[r2SCAN ΔSCF on r2SCAN+rVV10 geometries] hydroxylated α-Al2O3(0001) (15.3 bridging OH/nm²), C atom (in a molecule with no bond to the surface; bonded to 3 H and C) of intact adsorbed BuOH, coverage 0.73 per nm² (remark: not checked against measurements): core-level C 1s binding-energy shift (relative to C bonded to 3 H and C in gaseous BuOH) = -0.74 eV, initial-state part of the C 1s shift (relative to C bonded to 3 H and C in gaseous BuOH) = 0.17 eV, final-state (screening) part of the C 1s shift (relative to C bonded to 3 H and C in gaseous BuOH) = -0.91 eV
[HSE06 ΔSCF on r2SCAN+rVV10 geometries] β-Si3N4(0001) with 6.0 NH2 and 6.0 NH per nm², C atom (in C3NiO3; bonded to O and Ni; one of 3 alike) of the adsorbed product of the step Ni(CO)4 → Ni(CO)3* + CO, coverage 0.67 per nm² (remark: not checked against measurements; the product may have lower forms; less sure, as electrons probably drifted into a level that the hole pulls down): C 1s binding energy shift relative to C bonded to O and Ni in gas-phase Ni(CO)4 = -2.75 eV